DFT results

PBE gives Si3Ge3N8 in Pm, monoclinic (remark: doubtful: it includes the strain energy of another functional's geometry) an E_mix (ref. Si3N4 and Ge3N4, both P63/m) of 14.70 meV per atom.